Crystal & Space group & Theory & Remark & Energy difference ΔE with respect to the octahedral 1T phase [meV/atom] \\
\hline
titanium ditelluride & Pa-3 & DFT (r2SCAN) & doubtful: it includes the strain energy of another functional's geometry & 227.2 \\
PtTe2 & Pa-3 & DFT-LDA & doubtful: it includes the strain energy of another functional's geometry & 132.3 \\